DFT results

harmonic transition-state theory on optB88-vdW//rev-vdW-DF2 run on reaction Ru(C6H6)* + O* → Ru(cyclo[CCHCHCHCHCH])* + OH* on Ru(10-11) (remark: the same calculation in rev-vdW-DF2 missed its lab check on barriers) finished: lg(kf/s⁻¹) at 200 °C, site-normalised, unit coverages = -2.1, lg(kf/s⁻¹) at 300 °C, site-normalised, unit coverages = 0.7, lg(kf/s⁻¹) at 400 °C, site-normalised, unit coverages = 2.7, log10 of the reverse reaction rate per site in s⁻¹ at unit coverages and 300 °C = 3.1